Task: estimate the r2SCAN+rVV10 shifted to the HSE06 gap result for RbPuSn2F8 (P2/m).
Answer: onset of direct absorption at 1 per μm 5.12 eV, calculated onset above band gap 1.50 eV, onset of direct absorption at 10 per μm 6.25 eV, direct absorption at 589 nm 0.00 per μm and efficiency of an ideal solar cell 0.5 μm thick by direct absorption 0.0 %

Q: What does r2SCAN+U+rVV10 shifted to the HSE06 gap give for monoclinic CoBr2·2H2O (C2/m)?
A: The onset of direct absorption at 1 per μm is 4.63 eV, the calculated onset above band gap is 0.67 eV, the onset of direct absorption at 10 per μm is 5.06 eV, the direct absorption at 589 nm is 0.00 per μm and the efficiency of an ideal solar cell 0.5 μm thick by direct absorption is 0.0 %.

Task: estimate the r2SCAN+rVV10 shifted to the HSE06 gap result for triclinic C15H16N2O2 (P-1).
Answer: onset of direct absorption at 1 per μm 3.97 eV, calculated onset above band gap 0.00 eV, onset of direct absorption at 10 per μm 3.98 eV, direct absorption at 589 nm 0.00 per μm and efficiency of an ideal solar cell 0.5 μm thick by direct absorption 0.0 %

Q: What does r2SCAN+rVV10 shifted to the HSE06 gap give for C8H12O6P2 (P21/c)?
A: The onset of direct absorption at 1 per μm is 5.54 eV, the calculated onset above band gap is 0.04 eV, the onset of direct absorption at 10 per μm is 5.54 eV, the direct absorption at 589 nm is 0.00 per μm and the efficiency of an ideal solar cell 0.5 μm thick by direct absorption is 0.0 %.

Task: estimate the r2SCAN shifted to the HSE06 gap result for monoclinic BaBi2Ga2O7 (C2).
Answer: onset of direct absorption at 1 per μm 4.24 eV, calculated onset above band gap 0.09 eV, onset of direct absorption at 10 per μm 4.48 eV, direct absorption at 589 nm 0.00 per μm and efficiency of an ideal solar cell 0.5 μm thick by direct absorption 0.0 %

Task: estimate the r2SCAN+rVV10 shifted to the HSE06 gap result for YCl3 (C2/m).
Answer: onset of direct absorption at 1 per μm 6.24 eV, calculated onset above band gap 0.32 eV, onset of direct absorption at 10 per μm 6.45 eV, direct absorption at 589 nm 0.00 per μm and efficiency of an ideal solar cell 0.5 μm thick by direct absorption 0.0 %

Q: What does r2SCAN+rVV10 shifted to the HSE06 gap give for triclinic C12H8N4O9 (P-1)?
A: The onset of direct absorption at 1 per μm is 3.28 eV, the calculated onset above band gap is 0.01 eV, the onset of direct absorption at 10 per μm is 3.37 eV, the direct absorption at 589 nm is 0.00 per μm and the efficiency of an ideal solar cell 0.5 μm thick by direct absorption is 2.4 %.

Q: What does r2SCAN shifted to the HSE06 gap give for tetragonal BaGeN2 (I-42d)?
A: The onset of direct absorption at 1 per μm is 4.06 eV, the calculated onset above band gap is 0.38 eV, the onset of direct absorption at 10 per μm is 4.33 eV, the direct absorption at 589 nm is 0.00 per μm and the efficiency of an ideal solar cell 0.5 μm thick by direct absorption is 0.0 %.